DFT results

According to r2SCAN, a Ti atom occupying a Ta lattice site (TiTa) (site 1 of 2) in ordered Ta2W2.5Mo0.5 (P4/mmm) (1 out of 16) has a unit-cell edge length a of 3.208 Å, a cell length c of 16.06 Å, a ⟨d⟩ from the doped site to its 8 NNs of 2.782 Å and a volume change per atom of -0.246 %. At the PBEsol level, a Gd atom occupying a Ti lattice site (GdTi) in CsCl-type TiRu (1 out of 16) shows a unit-cell edge length a of 3.068 Å, a ⟨d⟩ from the doped site to its 8 NNs of 2.743 Å and a volume change per atom of 2.097 %. At the r2SCAN level, a Sb atom occupying a P lattice site (SbP) (site 4 of 4) in In2GaP3 (Pmm2) (1 out of 12) shows a unit-cell edge length a of 4.098 Å, a lattice constant b of 12.34 Å, a cell length c of 5.803 Å, a ⟨d⟩ from the doped site to its 4 NNs of 2.733 Å and a volume change per atom of 2.833 %. According to r2SCAN, Hf substituting for Ca in SrCa2Pt9 (C2/m) (1 in 6) has a unit-cell edge length a of 9.372 Å, a lattice constant b of 5.409 Å, a cell length c of 9.297 Å, a ⟨d⟩ from the doped site to its 16 NNs of 3.190 Å and a volume change per atom of -0.633 %. According to PBEsol, a slab model of the (11-20) surface of potassium hexafluoroiridate(V) (roughly 8 angstroms thick, using the ordered phase's crystallographic axes) has a unit-cell edge length a of 5.032 Å, a lattice constant b of 6.601 Å, an average nearest-neighbor distance ⟨dNN⟩ of 2.001 Å and a thickness between the outermost atoms of 6.602 Å. According to r2SCAN, an Y atom occupying a Sc lattice site (YSc) (site 2 of 2) in ordered Sc0.5In0.5N (P3m1) (1 out of 8) has a unit-cell edge length a of 3.579 Å, a cell length c of 10.90 Å, a ⟨d⟩ from the doped site to its 4 NNs of 2.224 Å and a volume change per atom of 1.698 %. At the r2SCAN level, a Zr atom occupying a Mg lattice site (ZrMg) in wolframite-type magnesium molybdate (1 out of 4) shows a unit-cell edge length a of 4.757 Å, a lattice constant b of 5.672 Å, a cell length c of 4.964 Å, a ⟨d⟩ from the doped site to its 6 NNs of 2.111 Å and a volume change per atom of 2.484 %. At the r2SCAN level, a Sn atom occupying an Al lattice site (SnAl) in Ti3Ir2NiAl3 (P-62m) (1 out of 9) shows a unit-cell edge length a of 7.147 Å, a cell length c of 3.029 Å, a ⟨d⟩ from the doped site to its 2 NNs of 2.514 Å and a volume change per atom of 1.258 %. At the r2SCAN level, Sc substituting for Ba (10-fold site) in BaIrO3 (C2/c) (1 in 6) shows a unit-cell edge length a of 5.746 Å, a lattice constant b of 9.895 Å, a cell length c of 14.09 Å, a ⟨d⟩ from the doped site to its 10 NNs of 2.551 Å and a volume change per atom of -2.367 %. According to r2SCAN, a Sb atom occupying a P lattice site (SbP) (site 2 of 2) in Cu3P2O8 (R3) (1 out of 4) (remark: not the ground state) has a unit-cell edge length a of 8.002 Å, a cell length c of 8.485 Å, a ⟨d⟩ from the doped site to its 4 NNs of 1.925 Å and a volume change per atom of 1.909 %. At the r2SCAN level, an In atom occupying a Si lattice site (InSi) in Mg2GeSiN4 (Pmn2_1) (1 out of 4) shows a unit-cell edge length a of 6.203 Å, a lattice constant b of 5.774 Å, a cell length c of 5.170 Å, a ⟨d⟩ from the doped site to its 4 NNs of 2.116 Å and a volume change per atom of 4.121 %. According to PBEsol, a Mn atom occupying a Mg lattice site (MnMg) (site 1 of 2) in Mg3Sc4Se8 (C2/m) (1 out of 6) has a unit-cell edge length a of 10.76 Å, a lattice constant b of 10.75 Å, a cell length c of 7.612 Å, a ⟨d⟩ from the doped site to its 6 NNs of 2.674 Å and a volume change per atom of -0.601 %.